Calculated properties

* Ti$_{3}$B$_{4}$ (Immm): GGA-PBEsol ΔE$_{f}$ -0.99 eV per atom
* Pt$_{2}$Al$_{3}$ (P-3m1), W atom occupying a Pt lattice site (W$_{Pt}$), 1/18 substitution: SCAN (remark: doubtful: it includes the strain energy of another functional's geometry) ΔE$_{sub}$ 5.38 eV
* Ba$_{2}$IrNiZn$_{6}$ (R-3m): MACE-MPA-0 (machine-learned potential) bulk modulus B$_{0}$ 51 GPa
* ordered Cs$_{0.5}$Rb$_{0.5}$PbBi (Imm2): GGA-PBEsol softest optical mode frequency at q = 0 (negative if unstable) 30.74 cm-1
* Ta$_{2}$O$_{5}$ (Pmmn), In atom occupying a Ta lattice site (In$_{Ta}$), 12.5% In substitution: HSE06 (remark: doubtful: the moment doesn't fit the electron count, so bands are partly filled on this k-mesh) theoretical largest gap near E$_{F}$ 3.038 eV, theoretical HOMO-LUMO gap 0.000 eV, M$_{tot}$ per cell 0.500 μ_B, largest on-site spin moment 0.130 μ_B [lab value: Ta2O5 (phase not stated): band gap = 4.0 eV (n-type)]
* K$_{2}$LaO$_{6}$I (Fm-3m): AM05 direction-averaged optical dielectric constant 3.677, directionally averaged long-wavelength refractive index 1.917, optical birefringence (extraordinary minus ordinary) 0.000
* ordered Hf$_{0.5}$Ti$_{0.5}$NiSi$_{0.5}$Ge$_{0.5}$ (Cm): r²SCAN ΔE$_{f}$ -0.80 eV per atom
* Ir2I5Br (Cm): rVV10 ΔE$_{f}$ -0.51 eV per atom